DFT results

formula  case  method  remark  ¹¹⁵In NQCC (C_Q) [MHz]  EFG tensor asymmetry
amorphous InGaZnO4  In atom (neighbours O at 2.10, 2.12, 2.12, 2.17 and 2.18 Å; nearest metal Ga at 3.26 Å; 2.5 Å from the defect) at interstitial H (charge +1; as a hydroxyl; nearest metals Ga at 2.4 Å, Ga at 2.5 Å, In at 2.5 Å, In at 2.6 Å and Zn at 3.3 Å)  LAK on r²SCAN geometries  such values missed their lab check, which had only other elements; a learned potential made the glass  262  0.07